Computed values

Ga5AlN3As3 (P31m) by PET-MAD-S 1.6 (machine-learned potential) → ΔEf -0.26 eV per atom
Pd8Te (I4/mmm) by r²SCAN → average volume per atom 15.6 A^3/atom
ordered InP₀.₂As₀.₈ (I4/mmm, no. 139), (100)-oriented surface, t_film = 6.0 Å by WC → work function φ 4.51 eV
AgPdV₂ (C2/m, no. 12) by BLYP → density of states N(E) averaged over approximately EF ± 0.4 eV 1.145 states/eV per atom
SnSi6Ge7 (Cm), Sb substituting for Ge (site 7 of 7), 1 in 21 by MS-PBEl (remark: doubtful: it includes the strain energy of another functional's geometry) → energy of substitution 1.19 eV
Al₂CoCuNi (P3m1, no. 156) by r2SCAN+rVV10 → density of states N(E) averaged over approximately EF ± 0.4 eV 0.572 states/eV per atom
Al₄N₃P (Pm3̄m, no. 221) by LAK → ΔEf -0.53 eV per atom
Ga₄Pd₆Y (P6̄m2, no. 187), neutral Y-on-Pd antisite defect (Y_Pd) (4-fold site), 33-atom supercell by HSE06 → density of states N(E) averaged over approximately EF ± 0.4 eV 0.316 states/eV per atom
Y2RhSn (P21/m), (100) surface, 11.6 Å film by LDA → theoretical energy band gap 0.00 eV
AgCaLaSe₃ (P2₁/m, no. 11), neutral Ag vacancy defect (Vac_Ag), 24 atoms per supercell, pure elements as reference by HSE06 (remark: doubtful: it includes the strain energy of another functional's geometry) → ΔEf 1.23 eV
Mn₂Se₃V (Pm, no. 6), neutral Se vacancy defect (Va_Se) (next to 3 Mn and 1 V), 24-atom supercell by HSE06 → theoretical widest gap in the density of states around EF 0.538 eV, theoretical E_LUMO − E_HOMO 0.538 eV, total magnetic moment per cell 0.000 μ_B, largest single-site spin moment (m_max) 4.365 μ_B
CoNiPt₂ (Pmm2, no. 25), (110)-oriented surface, t_film = 8.6 Å by rev-vdW-DF2 → density of states N(E) averaged over approximately EF ± 0.2 eV 1.290 states/eV per atom, near-EF spin polarization -59.77 %, largest single-site spin moment (m_max) 1.955 μ_B